First-principles data

Formula	Space group	System	Theory	Result
Gd2Ge2O7	P41212	-	r²SCAN and HSE06	static dielectric constant 11.2
DySI	Pmmn, no. 59	conduction electrons	hybrid DFT (HSE06)	Seebeck coefficient at 900 K (doping 1e+18 per cm³) -792 μV/K; Seebeck coefficient at 900 K (doping 1e+19 per cm³) -593 μV/K; Seebeck coefficient at 900 K (doping 1e+20 per cm³) -396 μV/K; Seebeck coefficient at 900 K (doping 1e+21 per cm³) -202 μV/K